First-principles data

Ba₂SrAu₂ (P4/mbm) / DFT (r2SCAN) / small-sphere absorption in water over the 400–700 nm range 56 μm²/μm³ / small-sphere absorption in water over the 700–1350 nm range 6.2 μm²/μm³
Co₂Sb₃Te (Pm) / DFT (r2SCAN) / resistivity × MFP, worst axis 61.8 ×10⁻¹⁶ Ω m²